compound & case & theory & remark & energy as two hydroxyls less that as the whole molecule [eV] \\
\hline
single H2O inserted as an intact molecule or an OH pair into a low-density (5.53 g/cm³) a-InGaZnO4 model & at a site beside a void where it rests at charge 0 as two hydroxyls, with O bonded to Ga at 1.97 Å, In at 2.15 Å, and O bonded to Ga at 1.93 Å, In at 2.16 Å & HSE06 (relaxed in HSE06) & a learned potential made the glass; not checked against measurements, and a related check on crystals missed; one site in one model & -0.02 \\